DFT results

r2SCAN meta-GGA gives tin impurity at the CSL Σ9 (114)[11̄0] symmetric tilt boundary in fcc rhodium (Rh substitutional site, 3.4 Å off the boundary plane, 1 solute/1.23 nm²) (remark: this method missed its lab check) a segregation energy from a substitutional site in bulk Rh (negative if bound) of -0.11 eV.